Formula; Case; Method; Density of states within about 0.2 eV of the Fermi energy [states/eV per atom]
C54-titanium disilicide; (001) facet, 8.5 Å film; DFT-LDA; 0.734